We ran r2SCAN+rVV10 on the (10-14) surface of PbCd(BO3)2 in R-3 and found that its E_vac − E_VBM (semilocal DFT) is 7.46 eV and its electron affinity E_ea calculated with a semilocal XC functional is 5.47 eV.